[DFT (PBE)] Hf₂S₅SeSn, two-dimensional crystal: electron effective mass = 0.46 m_e
[DFT (PBEsol)] As₂MgO₇Zn (space group C2), ordered, space group C2, 33% unlike pairs: electron effective mass = 0.34 m_e
[DFT (PBE)] Ag3PO4 (space group C2/c), -1% biaxial strain in the (010) plane: electron effective mass = 0.58 m_e
[DFT (PBEsol)] ordered K₂Zn₀.₅Hg₀.₅Cl₄ (space group Pm): electron effective mass = 0.76 m_e